{"compound": "CoNi4Cu3", "space_group": "Cmmm", "method": "r2SCAN", "density of states within about 0.2 eV of the Fermi level [states/eV per atom]": 0.732, "spin polarisation near the Fermi level [%]": -63.34, "largest spin moment on one atom [μB]": 2.138}
{"compound": "NpN2", "space_group": "Fm-3m", "method": "r2SCAN", "density of states within about 0.2 eV of the Fermi level [states/eV per atom]": 0.815, "mean Fermi velocity [10⁵ m/s]": 1.966, "spin polarisation near the Fermi level [%]": 100, "shear modulus (Hill average) [GPa]": 107.8, "Young's modulus (Hill average) [GPa]": 280.5, "elastic constant C11 [GPa]": 484.2}
{"compound": "BaAuCu2", "space_group": "R-3m", "method": "r2SCAN+rVV10", "density of states within about 0.2 eV of the Fermi level [states/eV per atom]": 0.493, "mean Fermi velocity [10⁵ m/s]": 5.066}
{"compound": "Mo2TiSe6", "space_group": "C2/m", "method": "r2SCAN+rVV10", "density of states within about 0.2 eV of the Fermi level [states/eV per atom]": 0.240}
{"compound": "LaNi4Si", "space_group": "Cmmm", "method": "PBEsol+SOC", "density of states within about 0.2 eV of the Fermi level [states/eV per atom]": 0.622}
{"compound": "Sc2Rh4PbAl", "space_group": "P4/mmm", "method": "HSE06", "density of states within about 0.2 eV of the Fermi level [states/eV per atom]": 0.247}
{"compound": "HfIrAg", "space_group": "Cmcm", "system": "constrained to the HfIrCu lattice", "method": "HISS", "density of states within about 0.2 eV of the Fermi level [states/eV per atom]": 0.316}
{"compound": "ZrV3", "space_group": "P4/nmm", "method": "r2SCAN", "density of states within about 0.2 eV of the Fermi level [states/eV per atom]": 1.390, "shear modulus (Hill average) [GPa]": 20.18, "Young's modulus (Hill average) [GPa]": 57.65, "elastic constant C11 [GPa]": 226.7, "elastic constant C12 [GPa]": 83.20, "elastic constant C13 [GPa]": 98.49}